Computed values

r2SCAN+rVV10 gives Cd4Hg2Tl2Te7 in Cm a theoretical density of 6.96 g/cm³, an energy above the convex hull of competing phases of 27 meV per atom and a crystal binding energy relative to isolated atoms of 2.30 eV per atom.

DFT-r2SCAN predicts that AuLuTe2 in R-3m has a theoretical density of 7.34 g/cm³, an energy above the convex hull of competing phases of 113 meV per atom and a crystal binding energy relative to isolated atoms of 3.96 eV per atom.

DFT-r2SCAN predicts that IrGe in Pnma has a theoretical density of 14.07 g/cm³, an energy above the convex hull of competing phases of -15 meV per atom, a crystal binding energy relative to isolated atoms of 5.84 eV per atom and an electronic DOS g(EF) of 0.52 per eV per atom.

DFT-r2SCAN gives AgNbO4 in Pba2 a theoretical density of 5.71 g/cm³ and a crystal binding energy relative to isolated atoms of 5.04 eV per atom.

DFT-r2SCAN gives Mg2Hf2VN5 in C2/m a theoretical density of 8.21 g/cm³, an energy above the convex hull of competing phases of 55 meV per atom and a crystal binding energy relative to isolated atoms of 6.04 eV per atom.

r2SCAN+rVV10 predicts that BBi in Im-3 has a theoretical density of 8.34 g/cm³, an energy above the convex hull of competing phases of 303 meV per atom, a crystal binding energy relative to isolated atoms of 4.12 eV per atom and an electronic DOS g(EF) of 0.32 per eV per atom.

DFT-r2SCAN predicts that CuZr2MoN4 in P-1 has a theoretical density of 6.68 g/cm³, an energy above the convex hull of competing phases of 99 meV per atom, a crystal binding energy relative to isolated atoms of 6.13 eV per atom and an electronic DOS g(EF) of 0.04 per eV per atom.

DFT-PBEsol gives Fe2TiSc in Cmcm a theoretical density of 6.36 g/cm³, an energy above the convex hull of competing phases of 104 meV per atom and an electronic DOS g(EF) of 0.86 per eV per atom.

optB86b-vdW gives TiGeSb2S6 in P6322 (no spin) a theoretical density of 3.92 g/cm³ and an electronic DOS g(EF) of 0.149 per eV per atom.

DFT-r2SCAN gives Sn4CrTi in P6222 a theoretical density of 7.27 g/cm³, a crystal binding energy relative to isolated atoms of 3.54 eV per atom and an electronic DOS g(EF) of 0.585 per eV per atom.

DFT-r2SCAN predicts that VNbO5 in Pnma has a theoretical density of 3.22 g/cm³, an energy above the convex hull of competing phases of -35 meV per atom and a crystal binding energy relative to isolated atoms of 6.33 eV per atom.

DFT-r2SCAN gives LaCmAu2 in P63/mmc a theoretical density of 11.22 g/cm³, an energy above the convex hull of competing phases of 125 meV per atom, a crystal binding energy relative to isolated atoms of 4.37 eV per atom and an electronic DOS g(EF) of 0.89 per eV per atom.

DFT-r2SCAN predicts that AlSi3 in P63/mmc has a theoretical density of 2.15 g/cm³, an energy above the convex hull of competing phases of 203 meV per atom, a crystal binding energy relative to isolated atoms of 4.20 eV per atom and an electronic DOS g(EF) of 0.30 per eV per atom.

DFT-r2SCAN predicts that HfCoYN3 in Cm has a theoretical density of 8.93 g/cm³, a crystal binding energy relative to isolated atoms of 6.25 eV per atom and an electronic DOS g(EF) of 0.18 per eV per atom.

DFT-PBEsol gives Sn4AuSc in R3m a theoretical density of 6.96 g/cm³, an energy above the convex hull of competing phases of 81 meV per atom and an electronic DOS g(EF) of 0.27 per eV per atom.

DFT-r2SCAN gives Mg2SiO4 in Cmc21 a theoretical density of 3.85 g/cm³, an energy above the convex hull of competing phases of 208 meV per atom and a crystal binding energy relative to isolated atoms of 5.65 eV per atom. In the lab, Mg2SiO4 (forsterite, Pnma) shows a density of 3.224 g/cm³ (single crystal, 298 K).

DFT-r2SCAN predicts that In2Zr3B4 in P-3m1 has a theoretical density of 6.92 g/cm³, a crystal binding energy relative to isolated atoms of 5.93 eV per atom and an electronic DOS g(EF) of 0.526 per eV per atom.

DFT-PBEsol predicts that Nb4Si in P21/m has a theoretical density of 7.90 g/cm³ and an electronic DOS g(EF) of 0.76 per eV per atom. As measured, Nb4Si (hexagonal) has a density of 8.01 g/cm³ (theoretical density).

DFT-r2SCAN predicts that Na4PbTi3(CN2)8 in R-3m has a theoretical density of 3.25 g/cm³, an energy above the convex hull of competing phases of 95 meV per atom, a crystal binding energy relative to isolated atoms of 5.42 eV per atom and an electronic DOS g(EF) of 0.17 per eV per atom.

DFT-r2SCAN gives Ga5C in Aem2 a theoretical density of 5.68 g/cm³, an energy above the convex hull of competing phases of 29 meV per atom, a crystal binding energy relative to isolated atoms of 3.61 eV per atom and an electronic DOS g(EF) of 0.14 per eV per atom.

DFT-r2SCAN predicts that GaBa2K2Ge2 in P-3m1 has a theoretical density of 3.20 g/cm³, an energy above the convex hull of competing phases of 86 meV per atom, a crystal binding energy relative to isolated atoms of 2.74 eV per atom and an electronic DOS g(EF) of 0.52 per eV per atom.

r2SCAN+rVV10 predicts that Mo2S7 in P3 has a theoretical density of 3.82 g/cm³, an energy above the convex hull of competing phases of 37 meV per atom and a crystal binding energy relative to isolated atoms of 4.35 eV per atom.

DFT-r2SCAN gives AuCo4Cu5Ca2Ge4O24 in P222 a theoretical density of 6.70 g/cm³, an energy above the convex hull of competing phases of 54 meV per atom and a crystal binding energy relative to isolated atoms of 4.65 eV per atom.

r2SCAN+rVV10 gives MgSb2S4 in Pnma a theoretical density of 4.14 g/cm³, an energy above the convex hull of competing phases of 4 meV per atom and a crystal binding energy relative to isolated atoms of 3.53 eV per atom.

DFT-r2SCAN predicts that MoSrSiO6 in P2 has a theoretical density of 3.74 g/cm³, an energy above the convex hull of competing phases of 60 meV per atom and a crystal binding energy relative to isolated atoms of 6.03 eV per atom.

DFT-r2SCAN predicts that Cu3O4 in P21/c has a theoretical density of 5.96 g/cm³, an energy above the convex hull of competing phases of -4 meV per atom, a crystal binding energy relative to isolated atoms of 3.96 eV per atom and an electronic DOS g(EF) of 0.35 per eV per atom.

r2SCAN+rVV10 predicts that ScSbN in C2/m has a theoretical density of 5.68 g/cm³, an energy above the convex hull of competing phases of 43 meV per atom, a crystal binding energy relative to isolated atoms of 5.40 eV per atom and an electronic DOS g(EF) of 0.16 per eV per atom.

DFT-r2SCAN predicts that Mn4La3BaO12 in I4/mmm has a theoretical density of 6.76 g/cm³, an energy above the convex hull of competing phases of 10 meV per atom, a crystal binding energy relative to isolated atoms of 5.94 eV per atom and an electronic DOS g(EF) of 0.08 per eV per atom.

DFT-r2SCAN predicts that Ti2ZnBaN4 in R-3m has a theoretical density of 6.27 g/cm³, an energy above the convex hull of competing phases of 322 meV per atom, a crystal binding energy relative to isolated atoms of 4.98 eV per atom and an electronic DOS g(EF) of 0.24 per eV per atom.

r2SCAN+rVV10 gives InGaS in P-3m1 a theoretical density of 5.18 g/cm³, an energy above the convex hull of competing phases of 9 meV per atom, a crystal binding energy relative to isolated atoms of 3.43 eV per atom and an electronic DOS g(EF) of 0.13 per eV per atom.

rev-vdW-DF2 gives MoS4 in Cmmm a theoretical density of 4.33 g/cm³, an energy above the convex hull of competing phases of 640 meV per atom and an electronic DOS g(EF) of 0.67 per eV per atom.

r2SCAN+rVV10 gives V2Se3 in R-3c a theoretical density of 5.68 g/cm³, an energy above the convex hull of competing phases of 49 meV per atom, a crystal binding energy relative to isolated atoms of 4.56 eV per atom and an electronic DOS g(EF) of 0.85 per eV per atom.